DFT results

| crystal | symmetry | system | method | remark | result | experiment |
|---|---|---|---|---|---|---|
| pyrite-type PdN$_2$ | - | - | M06-SX | doubtful: the k-points may have missed a band edge, or a crossing of bands | computed maximum bandgap in the neighbourhood of the Fermi energy 0.324 eV; computed occupied-unoccupied gap 0.324 eV | - |
| Fr2PtH4 | I4/mmm | - | DD-RSH-CAM | - | computed maximum bandgap in the neighbourhood of the Fermi energy 4.938 eV; computed occupied-unoccupied gap 4.938 eV | - |
| In$_3$Ga$_4$PAs$_6$ | No. 8 | - | HSE06 | - | computed maximum bandgap in the neighbourhood of the Fermi energy 0.914 eV; computed occupied-unoccupied gap 0.914 eV | - |
| Sr$_3$CaRu$_2$O$_9$ | No. 14 | Sr-site Zr ($\mathrm{Zr_{Sr}}$) (site 3 of 3), site fraction 1/12 | HSE06 | not the ground state | computed maximum bandgap in the neighbourhood of the Fermi energy 0.418 eV; computed occupied-unoccupied gap 0.000 eV; total magnetization of the cell 22 μB; highest spin magnetic moment among all atomic sites 2.072 μB | - |
| CsFeGaF6 | P312 | neutral F vacancy, 27-atom cell | CAM-B3LYP | doubtful | computed maximum bandgap in the neighbourhood of the Fermi energy 3.110 eV | - |
| BaHAt | No. 129 | neutral missing H atom ($\mathrm{v_{H}}$), periodic cell with 24 atoms | rVV10 | - | computed maximum bandgap in the neighbourhood of the Fermi energy 1.760 eV; computed occupied-unoccupied gap 0.553 eV | - |
| ordered Cd$_{0.8}$Hg$_{0.2}$S$_{0.2}$Se$_{0.8}$ | No. 44 | neutral missing Se atom ($\mathrm{v_{Se}}$) (site 3 of 4), periodic cell with 30 atoms | HSE06 | - | computed maximum bandgap in the neighbourhood of the Fermi energy 1.575 eV; computed occupied-unoccupied gap 1.575 eV | - |
| Ba3CaTa2O9 | P-3m1 | - | HSE06 | - | computed maximum bandgap in the neighbourhood of the Fermi energy 4.888 eV; computed occupied-unoccupied gap 4.888 eV | - |
| KP | P212121 | Te substituting for P (6-fold site), 1 in 16 | DD-r²SCANH | - | computed maximum bandgap in the neighbourhood of the Fermi energy 1.606 eV; computed occupied-unoccupied gap 1.606 eV; total magnetization of the cell 1 μB; highest spin magnetic moment among all atomic sites 0.263 μB | - |
| Ga$_4$Al$_4$N$_7$P | No. 6 | neutral Al on the Ga site ($\mathrm{Al_{Ga}}$) (site 4 of 4), periodic cell with 32 atoms | HSE06 | - | computed maximum bandgap in the neighbourhood of the Fermi energy 0.813 eV; computed occupied-unoccupied gap 0.813 eV | - |
| tetragonal GeS$_2$ | No. 122 | neutral Xe at an interstitial site ($\mathrm{Xe_{i}}$), periodic cell with 30 atoms | GW (G0W0@r²SCAN) | - | computed maximum bandgap in the neighbourhood of the Fermi energy 3.367 eV; computed occupied-unoccupied gap 3.367 eV | undoped GeS2 (amorphous): optical gap = 3.07 eV |
| SnGe2Si5 | Pmm2 | - | AM05 | - | computed maximum bandgap in the neighbourhood of the Fermi energy 0.306 eV; computed occupied-unoccupied gap 0.306 eV | - |